Computed values

1. Y<sub>2</sub>VRu<sub>5</sub>Si<sub>2</sub> [#127]: r2SCAN colour CIELAB (L*) 79, colour CIELAB (a*) -2, colour CIELAB (b*) 1, colour CIELAB (C*) 2
2. Hf<sub>3</sub>CoRu<sub>2</sub> [#123]: r2SCAN colour CIELAB (L*) 75, colour CIELAB (a*) -1, colour CIELAB (b*) 1, colour CIELAB (C*) 1
3. LaPd2Sn2 [P21/m]: r2SCAN colour CIELAB (L*) 77, colour CIELAB (a*) -1, colour CIELAB (b*) 21, colour CIELAB (C*) 21
4. Ca<sub>2</sub>PdSn<sub>2</sub> [#127]: r2SCAN colour CIELAB (L*) 78, colour CIELAB (a*) 4, colour CIELAB (b*) 2, colour CIELAB (C*) 4
5. Sc<sub>2</sub>HfRh<sub>3</sub>Ge<sub>3</sub> [#38]: r2SCAN colour CIELAB (L*) 73, colour CIELAB (a*) 2, colour CIELAB (b*) -3, colour CIELAB (C*) 3
6. Sr<sub>4</sub>Zn<sub>2</sub>Ga [#166]: r2SCAN colour CIELAB (L*) 83, colour CIELAB (a*) -1, colour CIELAB (b*) 3, colour CIELAB (C*) 3
7. Sc<sub>2</sub>GaAlC [#123]: r2SCAN colour CIELAB (L*) 77, colour CIELAB (a*) 1, colour CIELAB (b*) 2, colour CIELAB (C*) 2
8. BaPd<sub>2</sub>Ge<sub>2</sub> [#129]: r2SCAN colour CIELAB (L*) 83, colour CIELAB (a*) -6, colour CIELAB (b*) 21, colour CIELAB (C*) 22
9. InTi3N2 [P63/mmc]: r2SCAN colour CIELAB (L*) 80, colour CIELAB (a*) 2, colour CIELAB (b*) 1, colour CIELAB (C*) 3
10. AgAl [P4/nmm]: r2SCAN colour CIELAB (L*) 86, colour CIELAB (a*) 2, colour CIELAB (b*) -2, colour CIELAB (C*) 3
11. Ca<sub>3</sub>Pd<sub>2</sub>In<sub>9</sub> [#71]: r2SCAN colour CIELAB (L*) 82, colour CIELAB (a*) 2, colour CIELAB (b*) 0.00, colour CIELAB (C*) 2
12. Y<sub>3</sub>HfRu<sub>4</sub> [#123]: r2SCAN colour CIELAB (L*) 72, colour CIELAB (a*) 2, colour CIELAB (b*) 8, colour CIELAB (C*) 9
13. Sr<sub>2</sub>Ag<sub>3</sub>Al<sub>5</sub> [#72]: r2SCAN colour CIELAB (L*) 81, colour CIELAB (a*) -1, colour CIELAB (b*) 13, colour CIELAB (C*) 13
14. In<sub>8</sub>GaBi<sub>2</sub> [#71]: r2SCAN colour CIELAB (L*) 93, colour CIELAB (a*) 0.00, colour CIELAB (b*) 1, colour CIELAB (C*) 1
15. Sc<sub>3</sub>Zn<sub>2</sub>Ga [#164]: r2SCAN colour CIELAB (L*) 78, colour CIELAB (a*) 2, colour CIELAB (b*) 3, colour CIELAB (C*) 4
16. Ca<sub>2</sub>IrAl<sub>3</sub> [#194]: r2SCAN colour CIELAB (L*) 76, colour CIELAB (a*) 3, colour CIELAB (b*) -3, colour CIELAB (C*) 5
17. La2Pt4AuP3 [P-4m2]: r2SCAN colour CIELAB (L*) 74, colour CIELAB (a*) -2, colour CIELAB (b*) -1, colour CIELAB (C*) 2
18. MnNi<sub>4</sub>In [#216]: r2SCAN colour CIELAB (L*) 81, colour CIELAB (a*) 0.00, colour CIELAB (b*) 2, colour CIELAB (C*) 2
19. TiNiRhGe [I-4m2]: r2SCAN colour CIELAB (L*) 79, colour CIELAB (a*) -1, colour CIELAB (b*) 3, colour CIELAB (C*) 3
20. TaNiSe<sub>3</sub> [#11]: r²SCAN+rVV10 colour CIELAB (L*) 68, colour CIELAB (a*) 1, colour CIELAB (b*) 6, colour CIELAB (C*) 6
21. Sr<sub>3</sub>Zn<sub>2</sub>Si<sub>4</sub> [#12]: r2SCAN colour CIELAB (L*) 70, colour CIELAB (a*) -3, colour CIELAB (b*) 0.00, colour CIELAB (C*) 3
22. Ti<sub>2</sub>BiAs [#194]: r2SCAN colour CIELAB (L*) 75, colour CIELAB (a*) -3, colour CIELAB (b*) -4, colour CIELAB (C*) 5
23. YMg3Ir [P21/m]: r2SCAN colour CIELAB (L*) 81, colour CIELAB (a*) 1, colour CIELAB (b*) 3, colour CIELAB (C*) 4
24. YPd2In2 [P21/m]: r2SCAN colour CIELAB (L*) 76, colour CIELAB (a*) 2, colour CIELAB (b*) 2, colour CIELAB (C*) 3
25. Sr<sub>2</sub>Pd<sub>7</sub>ZnP<sub>3</sub> [#119]: r2SCAN colour CIELAB (L*) 76, colour CIELAB (a*) -1, colour CIELAB (b*) 4, colour CIELAB (C*) 4
26. CaNiCuAl [#160]: r2SCAN colour CIELAB (L*) 79, colour CIELAB (a*) 0.00, colour CIELAB (b*) 2, colour CIELAB (C*) 2
27. Sc<sub>4</sub>GeC<sub>2</sub>Sb [#187]: r2SCAN colour CIELAB (L*) 78, colour CIELAB (a*) 1, colour CIELAB (b*) 7, colour CIELAB (C*) 7
28. CuAl<sub>2</sub>Se<sub>4</sub> [#121]: r2SCAN colour CIELAB (L*) 40, colour CIELAB (a*) 1, colour CIELAB (b*) -10, colour CIELAB (C*) 10
29. Sc2NH2 [P-3m1]: r2SCAN colour CIELAB (L*) 59, colour CIELAB (a*) 3, colour CIELAB (b*) 1, colour CIELAB (C*) 3
30. BaZnGa [#64]: r2SCAN colour CIELAB (L*) 75, colour CIELAB (a*) 6, colour CIELAB (b*) 10, colour CIELAB (C*) 12
31. SrRh<sub>4</sub>Sn<sub>6</sub> [#121]: r2SCAN colour CIELAB (L*) 78, colour CIELAB (a*) 1, colour CIELAB (b*) 0.00, colour CIELAB (C*) 1
32. BaLaIn<sub>4</sub> [#216]: r2SCAN colour CIELAB (L*) 80, colour CIELAB (a*) -2, colour CIELAB (b*) -4, colour CIELAB (C*) 4